Crystal	System	Method	Remark	Result
Pca2₁ HfO2 with 3.12% Mg on cation sites, compensated by vacancies on 1.56% of O sites	(111) epitaxial film, biaxial strain of -2%, alloy modelled by one Hf31MgO63 SQS, spatially uniform switching via a tetragonal structure	DFT-PBEsol	not checked against measurements	activation barrier for ferroelectric switching 54.6 meV per formula unit; reaction energy of polarization switching, E_final − E_initial, without dopant rearrangement 11.5 meV per formula unit; switched charge density along c divided by two (Ps) 53.5 μC cm⁻²
Si-substituted Pca2₁ HfO2, 6.25% of cation sites	uniform cation-plane-crossing switching path through Pbcm (oxygen crosses), (111) film, ε_biax = 0%, one quasirandom Hf30Si2O64 cell	DFT-PBEsol	not checked against measurements	activation barrier for ferroelectric switching 195.3 meV per formula unit; reaction energy of polarization switching, E_final − E_initial, without dopant rearrangement 0.2 meV per formula unit; switched charge density along c divided by two (Ps) 80.3 μC cm⁻²
Pca2₁ ZrO2 with 6.25% Al on cation sites, compensated by vacancies on 1.56% of O sites	(001) film, +2% biaxial strain, one Zr30Al2O63 SQS, lowest-barrier unconstrained switching path found, 32 f.u.	HSE06 on r²SCAN+rVV10 geometries	not checked against measurements; the polar phase is strongly distorted	activation barrier for ferroelectric switching 57.8 meV per formula unit
polar orthorhombic (Pca21) ZrO2 with Ti on 6.25% of the cation sites	(001) film at -1% biaxial strain, one quasi-random Zr30Ti2O64 cell, uniform polarization reversal with the polar and spacer layers swapping roles	r²SCAN+rVV10	not checked against measurements	activation barrier for ferroelectric switching 42.5 meV per formula unit; reaction energy of polarization switching, E_final − E_initial, without dopant rearrangement 0.0 meV per formula unit; switched charge density along c divided by two (Ps) 57.1 μC cm⁻²
polar o-phase of HfO2 (Pca2_1) with Sn substituting 3.12% of the cations and 3.12% of the O sites left vacant without charge compensation	σ = 0, Hf31SnO62 SQS (one configuration), homogeneous P reversal through Pbcm, O anions traversing the metal planes	DFT-r2SCAN	not checked against measurements	activation barrier for ferroelectric switching 183.5 meV per formula unit; reaction energy of polarization switching, E_final − E_initial, without dopant rearrangement 38.2 meV per formula unit; switched charge density along c divided by two (Ps) 71.0 μC cm⁻²
wurtzite-type AlN with indium substituted on 41.7% of the cation sites	zero external stress, single Al28In20N48 SQS cell, lowest-lying free (unconstrained) switching path found, 48-f.u. cell	DFT-r2SCAN	not checked against measurements	activation barrier for ferroelectric switching 89.1 meV per formula unit
polar orthorhombic (Pca21) Hf0.5Zr0.5O2 with Ge on 3.12% of the cation sites	stress-free, one quasi-random Zr16Hf15GeO64 cell, uniform polarization reversal with the polar and spacer layers swapping roles	DFT-r2SCAN	not checked against measurements; another path to the same state is lower	activation barrier for ferroelectric switching 51.5 meV per formula unit
Ti-substituted Pca2₁ ZrO2, 9.38% of cation sites	zero external stress, single Zr29Ti3O64 SQS cell, lowest-lying free (unconstrained) switching path found, 32-f.u. cell	DFT (LDA)	not checked against measurements	activation barrier for ferroelectric switching 21.6 meV per formula unit
Pca2₁ Hf0.5Zr0.5O2 with 6.25% Ga on cation sites, compensated by vacancies on 1.56% of O sites	(001) film, -1% biaxial strain, one Hf15Zr15Ga2O63 SQS, lowest-barrier unconstrained switching path found, 32 f.u.	DFT (LDA)	not checked against measurements	activation barrier for ferroelectric switching 31.1 meV per formula unit
wurtzite AlN alloyed with Mg and Mo at 25% and 8.33% of the cation sites, respectively	zero external stress, single Al32Mg12Mo4N48 SQS cell, lowest-lying free (unconstrained) switching path found, 48-f.u. cell	HSE06 on r²SCAN+rVV10 geometries	not checked against measurements; may be too low	activation barrier for ferroelectric switching 73.8 meV per formula unit
wurtzite-structure GaN	(0001) film, in-plane biaxial strain -1%, best (lowest) unconstrained path found for reversing P in 48 f.u.	r²SCAN+rVV10	not checked against measurements	activation barrier for ferroelectric switching 134.7 meV per formula unit
polar orthorhombic (space group No. 29) HfO2 with Sc on 6.25% of cation sites, compensating V_O on 1.56% and uncompensated V_O on 3.12% of O sites	zero stress, single Hf30Sc2O61 SQS, homogeneous polarization switching via the tetragonal phase	DFT (LDA)	not checked against measurements	activation barrier for ferroelectric switching 60.2 meV per formula unit; reaction energy of polarization switching, E_final − E_initial, without dopant rearrangement 14.3 meV per formula unit; switched charge density along c divided by two (Ps) 53.0 μC cm⁻²
Si-substituted Pca2₁ Hf0.5Zr0.5O2, 6.25% of cation sites	Hf15Zr15Si2O64 SQS (one configuration), (001) film strained biaxially by -2%, collective polarization reversal with role reversal of polar and spacer layers	DFT-PBEsol	not checked against measurements	activation barrier for ferroelectric switching 34.2 meV per formula unit; reaction energy of polarization switching, E_final − E_initial, without dopant rearrangement -0.8 meV per formula unit; switched charge density along c divided by two (Ps) 49.3 μC cm⁻²
polar orthorhombic (Pca21) HfO2 with Ti on 3.12% of the cation sites	stress-free, one quasi-random Hf31TiO64 cell, uniform polarization reversal through the tetragonal structure	DFT-PBEsol	not checked against measurements	activation barrier for ferroelectric switching 73.0 meV per formula unit; reaction energy of polarization switching, E_final − E_initial, without dopant rearrangement 0.0 meV per formula unit; switched charge density along c divided by two (Ps) 54.5 μC cm⁻²
wurtzite Al0.75Sc0.25N with Ga on 8.33% of the cation sites	(0001) film at 0% biaxial strain, one quasi-random Al32Sc12Ga4N48 cell, lowest unconstrained path found for polarization reversal in 48 formula units	HSE06 on r²SCAN+rVV10 geometries	not checked against measurements	activation barrier for ferroelectric switching 73.9 meV per formula unit
Pca2₁ HfO2 with 6.25% Bi on cation sites, compensated by vacancies on 1.56% of O sites	stress-free boundary conditions, one quasirandom Hf30Bi2O63 simulation cell, whole-cell polarization switching that swaps polar and spacer layers	DFT-PBEsol	not checked against measurements	activation barrier for ferroelectric switching 81.2 meV per formula unit; reaction energy of polarization switching, E_final − E_initial, without dopant rearrangement 26.0 meV per formula unit; switched charge density along c divided by two (Ps) 49.0 μC cm⁻²
Ce-substituted Pca2₁ Hf0.5Zr0.5O2, 6.25% of cation sites	Hf15Zr15Ce2O64 SQS (one configuration), (111) film strained biaxially by -2%, collective polarization reversal with role reversal of polar and spacer layers	DFT-r2SCAN	not checked against measurements	activation barrier for ferroelectric switching 32.6 meV per formula unit; reaction energy of polarization switching, E_final − E_initial, without dopant rearrangement -1.1 meV per formula unit; switched charge density along c divided by two (Ps) 52.0 μC cm⁻²
Pca2_1 ZrO2:(Gd,Ti) with 6.25% Gd and 3.12% Ti on the cation sublattice and 1.56% charge-compensating V_O on the O sublattice	σ = 0, Zr29Gd2TiO63 SQS (one configuration), homogeneous P reversal through Pbcm, O anions traversing the metal planes	HSE06 on r²SCAN+rVV10 geometries	not checked against measurements	activation barrier for ferroelectric switching 147.8 meV per formula unit
polar orthorhombic (Pca21) Hf0.5Zr0.5O2 with Y on 12.5% of the cation sites, Ti on 6.25% of the cation sites and compensating vacancies on 3.12% of the O sites	stress-free, one quasi-random Hf13Zr13Y4Ti2O62 cell, uniform polarization reversal with oxygen crossing the cation planes, through Pbcm	DFT (LDA)	not checked against measurements	activation barrier for ferroelectric switching 149.2 meV per formula unit; reaction energy of polarization switching, E_final − E_initial, without dopant rearrangement 39.1 meV per formula unit; switched charge density along c divided by two (Ps) 71.1 μC cm⁻²
HfO2 in space group Pca2₁ (No. 29)	(111) film, biaxial strain ε = +2%, uniform switching, tetragonal pathway	DFT-r2SCAN	not checked against measurements; the tetragonal structure is no minimum here, so the path may pass by others	activation barrier for ferroelectric switching 67.2 meV per formula unit; switched charge density along c divided by two (Ps) 46.3 μC cm⁻²
wurtzite-type AlN with scandium substituted on 33.3% of the cation sites	(0001) film with εxx = εyy = -2% in the film plane, one Al32Sc16N48 SQS supercell, all dipoles reversed together via the layered hexagonal structure	DFT (LDA)	not checked against measurements	activation barrier for ferroelectric switching 325.5 meV per formula unit; reaction energy of polarization switching, E_final − E_initial, without dopant rearrangement 1.2 meV per formula unit
wurtzite-type AlN with lanthanum substituted on 16.7% of the cation sites	(0001) film with εxx = εyy = 0% in the film plane, one Al40La8N48 SQS supercell, all dipoles reversed together via the layered hexagonal structure	DFT-r2SCAN	not checked against measurements	activation barrier for ferroelectric switching 428.6 meV per formula unit; reaction energy of polarization switching, E_final − E_initial, without dopant rearrangement 11.1 meV per formula unit; switched charge density along c divided by two (Ps) 121.9 μC cm⁻²
Pca2_1 ZrO2:(La,Al) with 3.12% La and 3.12% Al on the cation sublattice and 1.56% charge-compensating V_O on the O sublattice	zero stress, single Zr30LaAlO63 SQS, homogeneous polarization switching via the tetragonal phase	r²SCAN+rVV10	not checked against measurements	activation barrier for ferroelectric switching 27.2 meV per formula unit; reaction energy of polarization switching, E_final − E_initial, without dopant rearrangement 19.5 meV per formula unit; switched charge density along c divided by two (Ps) 47.5 μC cm⁻²
orthorhombic Pca2_1 ZrO2:Ce with Ce on 12.5% of cation sites and the dopants put into adjacent cation planes in turn, the planes normal to the polar phase's c axis	Pbcm-mediated uniform switching, O displaced through the metal planes, Zr28Ce4O64 supercell, no external stress	HSE06 on r²SCAN+rVV10 geometries	not checked against measurements	activation barrier for ferroelectric switching 164.5 meV per formula unit
polar orthorhombic (Pca21) HfO2 with La on 6.25% of the cation sites and Nb on 6.25% of the cation sites	zero stress, single Hf28La2Nb2O64 SQS, homogeneous polarization switching via the tetragonal phase	DFT-PBEsol	not checked against measurements; the tetragonal structure is distorted	activation barrier for ferroelectric switching 50.8 meV per formula unit; reaction energy of polarization switching, E_final − E_initial, without dopant rearrangement -5.4 meV per formula unit; switched charge density along c divided by two (Ps) 52.3 μC cm⁻²
wurtzite ZnO with Mg on 33.3% of the cation sites	(0001) film at +2% biaxial strain, one quasi-random Zn32Mg16O48 cell, uniform polarization reversal through the layered hexagonal structure	DFT (LDA)	not checked against measurements	activation barrier for ferroelectric switching 106.7 meV per formula unit; reaction energy of polarization switching, E_final − E_initial, without dopant rearrangement -0.1 meV per formula unit
Ge-substituted Pca2₁ ZrO2, 6.25% of cation sites	Zr30Ge2O64 SQS (one configuration), (111) film strained biaxially by 0%, collective polarization reversal with role reversal of polar and spacer layers	DFT-r2SCAN	not checked against measurements	activation barrier for ferroelectric switching 15.1 meV per formula unit; reaction energy of polarization switching, E_final − E_initial, without dopant rearrangement 0.0 meV per formula unit; switched charge density along c divided by two (Ps) 40.4 μC cm⁻²
wurtzite-type AlN with scandium substituted on 41.7% of the cation sites	(0001) film, 0% biaxial strain, one Al28Sc20N48 SQS, lowest-barrier unconstrained switching path found, 48 f.u.	DFT-PBEsol	not checked against measurements	activation barrier for ferroelectric switching 51.8 meV per formula unit
defective WZ Al0.67Sc0.33N ([V_cation] = 2.08% of cation sites, [V_N] = 2.08% of N sites, mutually compensating)	unstressed, one Al31Sc16N47 SQS, uniform polarity inversion across the flat-layer hexagonal state	r²SCAN+rVV10	not checked against measurements	activation barrier for ferroelectric switching 55.3 meV per formula unit; reaction energy of polarization switching, E_final − E_initial, without dopant rearrangement -4.1 meV per formula unit
polar orthorhombic (Pca21) ZrO2 with Y on 6.25% of the cation sites and compensating vacancies on 1.56% of the O sites, with the dopants filling adjacent cation planes in turn, normal to the polar phase's b axis	stress-free, Zr30Y2O63 cell, uniform polarization reversal with the polar and spacer layers swapping roles	DFT (LDA)	not checked against measurements	activation barrier for ferroelectric switching 24.7 meV per formula unit; reaction energy of polarization switching, E_final − E_initial, without dopant rearrangement 11.1 meV per formula unit; switched charge density along c divided by two (Ps) 50.3 μC cm⁻²
wurtzite GaN alloyed with Mg and Ti at 16.7% and 16.7% of the cation sites, respectively	zero external stress, single Ga32Mg8Ti8N48 SQS cell, lowest-lying free (unconstrained) switching path found, 48-f.u. cell	DFT (LDA)	not checked against measurements	activation barrier for ferroelectric switching 92.1 meV per formula unit
Pca2_1 Hf0.5Zr0.5O2:(Gd,Ga) with 3.12% Gd and 3.12% Ga on the cation sublattice and 1.56% charge-compensating V_O on the O sublattice	zero external stress, single Hf15Zr15GdGaO63 SQS cell, lowest-lying free (unconstrained) switching path found, 32-f.u. cell	DFT-r2SCAN	not checked against measurements	activation barrier for ferroelectric switching 32.5 meV per formula unit